single Ta atom on free-standing ML 1H-TaS$_{2}$ with one empty S column, at the first-order saddle point of the penetration path | rev-vdW-DF2 | normal distance to the central plane of the 2D layer 0.62 angstrom | net atomic charge of Ta from Bader analysis 0.78 e | Hirshfeld spin population of Ta, N↑ − N↓ 0.00 Bohr magnetons | total magnetic moment 0 Bohr magnetons | shortest Ta-S distance 2.49 angstrom | closest Ta-Ta contact 2.62 angstrom
wurtzite-type AlN with zinc substituted on 12.5% and zirconium on 12.5% of the cation sites, fully relaxed, single Al$_{36}$Zn$_{6}$Zr$_{6}$N$_{48}$ SQS | r²SCAN+rVV10 | average Born effective charge of N perpendicular to the c axis -2.67 e | average Born effective charge of N along the c axis -2.86 e
third transition state in the aqueous cleavage of the Si-Ge bond of Si(GeH3)2(OH)-GeH3 (a cluster model of SiGe) by water, 3 further explicit waters, in pure water, associative path; at this point: Si-Ge breaks and H transfer | ωB97M-V/SMD//B3LYP-D4 | Wiberg bond index of the Si–Ge bond to the leaving group 0.65 | IAO net charge q(Si) of the central atom 0.90 e | partial charge on the leaving germanium from intrinsic atomic orbital analysis -0.08 e
OH⁻-mediated Si–N bond scission in the SiCN model cluster Si(OH)$_{3}$-NHCH$_{3}$ in water, 3 additional explicit water molecules, 1 M etchant, associative mechanism | PBE0-D3(BJ)/SMD//B3LYP-D4 (remark: this method missed its lab check) | ΔG(TS4) vs. separated reactants (Si–N cleavage, 25 °C) -4.9 kJ mol⁻¹ | ΔG of the product complex vs. separated reactants (25 °C) -58.3 kJ mol⁻¹
hydroxylated α-Al$_{2}$O$_{3}$(0001) surface with 15.3 bridging OH groups per nm², band of the O-H stretch of hydrogen-bonded OH bonded to two Al (one mode per cell) at the reacting site before the step O-H* + O-HfCl3* → (O)2HfCl2* + HCl (earlier: HfCl4 binds at O-H and loses Cl as HCl), supercell cross-section 1.4 nm² | r²SCAN+rVV10 (remark: not checked against measurements) | infrared band strength per cell for out-of-plane polarisation 7.8 km/mol
beta-Ga2O3 (space group C2/m), Pt on Ga's site, on the 4i site with 6 O neighbours at a mean 2.00 Å | DD-RSH-CAM | nearest-neighbor Pt-O distance (charge state +3) 1.93 angstrom | displacement of Pt from the lattice site in charge state +3 0.09 angstrom | nearest-neighbor Pt-O distance (charge state +2) 1.94 angstrom | displacement of Pt from the lattice site in charge state +2 0.08 angstrom | nearest-neighbor Pt-O distance (charge state +1) 1.98 angstrom | displacement of Pt from the lattice site in charge state +1 0.08 angstrom
coincidence interface of Mo(110) with N-terminated WC-type TaN(0001), 15:14 lattice match, 0.4° rotation, strains of 1.4% and -0.7% in TaN | r²SCAN (remark: this method missed its lab check; an idealized interface; its electronic or magnetic state is unsure; the parted face is only metastable) | work of adhesion 5.22 J/m^2 | work of separation, with each side retaining its own interfacial atoms 5.68 J/m^2
bare molybdenum(110) versus amorphous SiO$_{2}$, OH coverage 4.1 nm⁻², initial uptake of tricarbonyl(trimethylenemethane)ruthenium after the inhibitor pyridine (100 Pa; a layer with a one-molecule gap in each cell wherever it stays), precursor supplied at 10 Pa | transition-state theory on rev-vdW-DF2//r²SCAN+rVV10 (no better than guessing on published processes) (remark: this method missed its lab check on sticking probabilities; first steps on ideal surfaces, not a film's selectivity; one patch of a glass that a learned potential made; the limits are for a further step that takes 1 s or no time; the reference surface relaxed to a lower form; the slab has a lower form; this approach missed its lab check on selectivity; uptake on Mo(110) is rough) | lower bound on the uptake rate on Mo(110) relative to that on SiO$_{2}$ at 250 °C, as log10 -4.1 | lower bound on the uptake rate on Mo(110) relative to that on SiO$_{2}$ at 350 °C, as log10 -3.7 | upper bound on log10 of the uptake-rate ratio, Mo(110) to SiO$_{2}$, at 250 °C -1.7 | upper bound on log10 of the uptake-rate ratio, Mo(110) to SiO$_{2}$, at 350 °C 0.4
Cu-doped (21$\bar{3}$1) twin boundary in hcp Ru, substitutional at Ru site, 3.21 solute atoms/nm² | r²SCAN + Landauer transport (remark: this method missed its lab check on pure metals' clean boundaries; may not be converged) | additional specific resistance due to the solute 0.067 fΩ m² | ASR (area-specific resistance) 0.834 fΩ m² | mean electron reflectance 55.8 % | ballistic Landauer conductance per unit area 0.6690 ×10¹⁵ S/m²
the reaction CH3OH* + Cl* → CH3O* + HCl* on Co(0001) | harmonic transition-state theory on r²SCAN+rVV10//rev-vdW-DF2 (remark: the same calculation in rev-vdW-DF2 missed its lab check on barriers) | log10 of the forward rate coefficient in s⁻¹ per surface site at 200 °C, for unit coverages of the reactants 0.3 | log10 of the forward rate coefficient in s⁻¹ per surface site at 300 °C, for unit coverages of the reactants 2.6 | log10 of the forward rate coefficient in s⁻¹ per surface site at 400 °C, for unit coverages of the reactants 4.2 | lg(k$_{rev}$/s⁻¹) at 300 °C, site-normalised, unit coverages 9.9
amorphous Ga-Zn-O with Ga:Zn = 5:1, Ga atom (bonded to 5 O at 1.88 to 2.01 Å) (the lower in coupling of 2 such), quenched structure 1, no defects | LAK on r²SCAN geometries (remark: such values missed their lab check; a learned potential made the glass) | gallium-71 quadrupolar coupling C_Q -16.5 MHz
hydroxylated monoclinic HfO$_{2}$($\bar{1}$11) surface (2.3 terminal OH/nm², 2.3 bridging OH/nm²), surface Hf atom (bonded to 6 O, and to N of the adsorbate; 1.7 Å below the adsorbate-free surface's top heavy atom) beside the adsorbed product of the step O-H* + O-Hf(NEtMe)3* → (O)2Hf(NEtMe)2* + HNEtMe (earlier: Hf(NEtMe)4 binds at O-H and loses NEtMe as HNEtMe), θ = 0.76 nm⁻² | PBEsol ΔSCF on r²SCAN+rVV10 geometries (remark: its lab check passed, but had no case like this; its calibration, in a metal, may not carry over; the product may have lower forms; less sure for a transition metal in a compound) | Hf 4f7/2 binding energy (referenced to the vacuum level of the adsorbate-free surface, calibrated to one measured line) 20.96 eV